crystal	space group	method	remark	result
Pr2Te4O11	C2/c	DFT-r2SCAN	-	B/G 1.52; P-wave velocity V$_{P}$ 4.06 km/s; transverse speed of sound 2.40 km/s; average sound speed v$_{avg}$ 2.66 km/s; Debye characteristic temperature 316 K; minimum lattice thermal conductivity 0.79 W m-1 K-1
K2SmP2S7	C2	r²SCAN+rVV10	4f levels left out	computed energy gap 2.6 eV
OSi$_{10}$Sr$_{10}$	Immm, No. 71	DFT-r2SCAN	-	resistivity–mean free path product along the worst axis 135 ×10⁻¹⁶ Ω m²
PbPd$_{5}$Si	P4/mmm, No. 123	DFT-r2SCAN	-	mean net atomic charge of Pd from Bader analysis -0.32 e; mean net atomic charge of Pb from Bader analysis 0.61 e; mean net atomic charge of Si from Bader analysis 0.96 e
B$_{2}$CsPt$_{2}$	C2/m, No. 12	DFT-r2SCAN	-	magnitude of e²qQ/h at the B site 2.48 MHz; max. NQR freq. (B) 1.26 MHz
HfMg$_{2}$N$_{4}$Ta	P2/m, No. 10	DFT-r2SCAN	-	number of 5d electrons per hafnium atom in filled states 2.2; centre of gravity of the occupied Hf 5d states with respect to the Fermi energy -5.40 eV; number of 5d electrons per tantalum atom in filled states 2.9; centre of gravity of the occupied Ta 5d states with respect to the Fermi energy -5.18 eV; number of 2p electrons per nitrogen atom in filled states 4.5; centre of gravity of the occupied N 2p states with respect to the Fermi energy -4.91 eV
CaLaIr2Ga	Imm2	DFT-r2SCAN	-	bulk elastic modulus 105 GPa
GeMgN$_{2}$	I-42d, No. 122	DFT-r2SCAN	-	ab-plane hole mass 1.4 m_0; c-axis hole mass m$_{h}$,c 0.86 m_0